Computed values

[r2SCAN] diamond cubic Si in No. 227, H_i-Sb_Si pair, ground-state configuration in each charge state (remark: the pair may not be bound): defect relaxation volume in charge state +2 at EF = E_VBM = 21.5 Å3, ΔV_rel (q = +2, EF = EC) = 15.8 Å3, minimum dE_f/dε over defect orientations for biaxial tensile strain in the (001) plane, q = +2, EF at the VBM = -166 meV/%, max. slope of formation energy vs. (001) biaxial tensile strain across orientational variants of the defect, q = +2, EF = VBM = -160 meV/%, rate of change of the formation energy with uniaxial-stress tensile strain along [110], q = +2, Fermi energy at the valence band edge, lowest value over orientations = -94 meV/%, strain coefficient of the formation energy (tension positive) for uniaxial loading along [110] with free lateral relaxation, most positive over orientations, charge +2, Fermi level at EV = -62 meV/%
[DD-r²SCAN] ordered Hf0.5Zr0.5O2 in No. 7, Cu_Hf center, ordered alloy, lowest-energy configuration for each charge state (remark: not checked against measurements): defect relaxation volume in charge state -2 at EF = E_VBM = 1.3 Å3, ΔV_rel (q = -2, EF = EC) = -3.0 Å3
[DD-r²SCAN] cubic In2O3, F_i center, ground-state configuration in each charge state (remark: the same atoms are lower as another defect; not checked against measurements): defect relaxation volume in charge state +1 at EF = E_VBM = 9.4 Å3, ΔV_rel (q = +1, EF = EC) = 15.1 Å3
[RPBE] B2 NiAl, Ta_Al center (remark: not checked against measurements): relaxation volume ΔV_rel = 6.8 Å3, slope of the defect formation energy versus biaxial strain in the (001) plane (tensile positive) = -43 meV/%, strain derivative of the defect formation energy under uniaxial tension along [100] = -13 meV/%
[r2SCAN] rocksalt MgO, V_Mg-Na_Mg pair, lowest-energy structure on the migration pathway (remark: the pair may not be bound; a rival form or path lies close; an unsure charge correction; not checked against measurements): defect relaxation volume in charge state -3 at EF = E_VBM = 13.0 Å3, ΔV_rel (q = -3, EF = EC) = -16.4 Å3
[r2SCAN] InGaZnO4 in No. 10, O_i-H_i pair, cation-ordered supercell, global-minimum configuration found per charge state (remark: not checked against measurements): defect relaxation volume in charge state +1 at EF = E_VBM = 15.6 Å3, ΔV_rel (q = +1, EF = EC) = 18.8 Å3, dE_f/dε_∥ ((001) biaxial strain, tension positive, charge state +1, EF = E_VBM) = -1 meV/%, strain sensitivity of the charged-state formation energy at the VBM, q = +1, uniaxial tensile stress along [100], signed per unit tensile strain = -40 meV/%
[DD-r²SCAN] monoclinic HfO2 in P21/c, Mn on Hf's site, in its lowest form at each charge (remark: not checked against measurements): defect relaxation volume for q = 0 = -5.2 Å3
[r2SCAN] Al6Re in No. 63, Re_Al center, crystallographic position 8g, occupied by Al in the ideal crystal: point-defect relaxation volume from a 224-site supercell calculation = -1.3 Å3, separation between the defect atom and its nearest Re neighbour = 2.58 Å, Re defect-atom offset from the site center, Δr = 0.26 Å
[DD-r²SCAN] alpha-GaN, Mg_Ga center, ground-state configuration in each charge state (remark: not checked against measurements): defect relaxation volume for q = 0 = 2.9 Å3
[PBEsol] diamond (C), As_i center, lowest-energy structure on the migration pathway (remark: the same calculation in r2SCAN missed its lab check): defect relaxation volume in charge state +1 at EF = E_VBM = 21.0 Å3, ΔV_rel (q = +1, EF = EC) = 21.8 Å3
[DD-r²SCAN] β-Ga2O3, V_O center, ground-state configuration in each charge state (remark: not checked against measurements): defect relaxation volume in charge state +2 at EF = E_VBM = 5.0 Å3, ΔV_rel (q = +2, EF = EC) = 19.3 Å3, dE_f/dε_∥ ((001) biaxial strain, tension positive, charge state +2, EF = E_VBM) = -23 meV/%, strain sensitivity of the charged-state formation energy at the VBM, q = +2, uniaxial tensile stress along [100], signed per unit tensile strain = 13 meV/%
[DD-r²SCAN] zinc-blende CdTe in F-43m, interstitial H next to interstitial H, in its lowest form at each charge (remark: not checked against measurements): defect relaxation volume for q = 0 = 5.6 Å3, minimum dE_f/dε over defect orientations for biaxial tensile strain in the (001) plane, charge state 0 = -15 meV/%, maximum dE_f/dε over defect orientations for biaxial tensile strain in the (001) plane, charge state 0 = -7 meV/%, rate of change of the formation energy with uniaxial-stress tensile strain along [110], q = 0, lowest value over orientations = -8 meV/%, dE_f/dε for uniaxial stress ∥ [110] (ε > 0 in tension, q = 0, max. over orientations) = -3 meV/%
[PBEsol] θ-Al2O3, Mg_i center, lowest-energy structure on the migration pathway (remark: a rival form or path lies close; not checked against measurements): defect relaxation volume in charge state +2 at EF = E_VBM = 11.5 Å3, ΔV_rel (q = +2, EF = EC) = 25.9 Å3
[r2SCAN] NiSi in No. 62, interstitial B (B_i) diffusion, highest-energy TS for 3D migration, B coordination: 2 Ni + 2 Si (remark: rough, from a coarse k-mesh): relaxation volume ΔV_rel = 11.6 Å3
[PBEsol] C54-TiSi2, V_Ti-Pd_Ti pair, lowest-energy structure on the migration pathway (remark: a rival form or path lies close; not checked against measurements): relaxation volume ΔV_rel = -5.0 Å3
[HSE06] 3C-SiC, P_i center, lowest-energy structure on the migration pathway (remark: a rival form or path lies close; not checked against measurements): defect relaxation volume in charge state +1 at EF = E_VBM = 24.5 Å3, ΔV_rel (q = +1, EF = EC) = 24.1 Å3